Simulation summary

SrO2 in P42/mnm / DFT-HSE06 / calculated band gap: 5.19 eV
PdCo8 in I4/mmm / r2SCAN+rVV10 / volume: 11.2 Å³ per atom
Ge1 Ru2 Sb1 in Pmc2₁ / DFT-HSE06 / density of states within about 0.2 eV of the Fermi level: 0.187 states/eV per atom
Ag2 Pb1 S4 Zn1 in I4̄2m, P = 3 GPa / DFT-HSE06 / lowest optical phonon at the zone centre (negative if imaginary): 38.90 cm⁻¹